Calculated properties

At the PET-MAD-S 1.6+D3(BJ) (machine-learned potential) level, C$_6$H$_5$N$_3$OS (P2$_1$) (at 2 GPa) (remark: without LO-TO splitting) shows a highest Γ-point phonon frequency of 3205 cm^-1.
According to optB88-vdW, AgNCO (R3m) (remark: without LO-TO splitting) has a highest Γ-point phonon frequency of 2104 cm^-1.
According to rVV10, C$_{10}$H$_{18}$Br$_2$Sb$_4$Te$_2$Sn (P$\bar{1}$) (remark: without LO-TO splitting) has a highest Γ-point phonon frequency of 3045 cm^-1.
According to PET-OMAD-S (machine-learned potential), rubidium strontium cadmium antimonide (Rb$_2$SrCdSb$_2$) (P$\bar{4}$m2) (remark: without LO-TO splitting) has a highest Γ-point phonon frequency of 162 cm^-1.
According to HSE, CaLaInSn (Amm2) (remark: without LO-TO splitting) has a highest Γ-point phonon frequency of 161 cm^-1.
According to PET-OMat-S (machine-learned potential), indium gallium phosphide (In$_3$GaP$_4$) (Amm2) (remark: without LO-TO splitting) has a highest Γ-point phonon frequency of 324 cm^-1.
At the GGA-PBEsol level, Sc5HfAu4 (P4/mmm) (remark: without LO-TO splitting) shows a highest Γ-point phonon frequency of 239 cm^-1.
At the SevenNet-l3i5 (machine-learned potential) level, V2Ta3W2C7 (R3m) (remark: without LO-TO splitting) shows a highest Γ-point phonon frequency of 676 cm^-1.
At the SevenNet-l3i5 (machine-learned potential) level, the Ba-Ag-In-Ga compound BaAgInGa$_2$ (Imm2) (remark: without LO-TO splitting) shows a highest Γ-point phonon frequency of 165 cm^-1.
According to MACE-MPA-0 (machine-learned potential), Hg8SeTe7 (Fmm2) (remark: without LO-TO splitting) has a highest Γ-point phonon frequency of 138 cm^-1.
According to vdW-DF3-opt1, AuBaSeF (P4/nmm) (remark: without LO-TO splitting) has a highest Γ-point phonon frequency of 259 cm^-1.
According to PET-OMat-S (machine-learned potential), strontium yttrium sulfide (SrY$_2$S$_3$) (Immm) (remark: without LO-TO splitting) has a highest Γ-point phonon frequency of 296 cm^-1.
According to PET-OMat-S (machine-learned potential), Sn$_8$GePb$_7$ (P$\bar{4}$) (remark: without LO-TO splitting) has a highest Γ-point phonon frequency of 161 cm^-1.
According to GGA-PBEsol, the Cu-Cd-Al compound Cu$_5$Cd$_2$Al (I4/mmm) (remark: without LO-TO splitting) has a highest Γ-point phonon frequency of 305 cm^-1.
At the PET-OMAD-S (machine-learned potential) level, rhenium gallium carbide (Re$_2$GaC) (P$\bar{6}$m2) (remark: without LO-TO splitting) shows a highest Γ-point phonon frequency of 681 cm^-1.
At the MACE-MPA-0 (machine-learned potential) level, PbGeSi$_4$N$_8$ (Pm) (remark: without LO-TO splitting) shows a highest Γ-point phonon frequency of 911 cm^-1.
According to EAM (force field), Pt7Ag4 (C2/m) (remark: without LO-TO splitting) has a highest Γ-point phonon frequency of 200 cm^-1.
At the MACE-MPA-0 (machine-learned potential) level, scandium rhodium silver boride (Sc$_2$Rh$_4$Ag$_2$B) (I4/mmm) (remark: without LO-TO splitting) shows a highest Γ-point phonon frequency of 532 cm^-1.
According to GGA-PBEsol, Ga$_8$Te$_3$Se (Amm2) (remark: without LO-TO splitting) has a highest Γ-point phonon frequency of 140 cm^-1.
According to PET-OMAD-S (machine-learned potential), Ga7N3P3As (Imm2) (remark: without LO-TO splitting) has a highest Γ-point phonon frequency of 523 cm^-1.
According to rVV10, GaB$_5$N$_4$P$_2$ (P$\bar{6}$m2) (remark: without LO-TO splitting) has a highest Γ-point phonon frequency of 1196 cm^-1.
At the rVV10 level, C2H4N4 (P21/c) (at 1.5 GPa) (remark: without LO-TO splitting) shows a highest Γ-point phonon frequency of 3229 cm^-1.
According to GGA-PBEsol, the Mo-Rh-Ga compound MoRh$_6$Ga (P4/mmm) (remark: without LO-TO splitting) has a highest Γ-point phonon frequency of 252 cm^-1.
At the GGA-PBEsol level, CsRbH2Cl4 (I422) (remark: without LO-TO splitting) shows a highest Γ-point phonon frequency of 1030 cm^-1.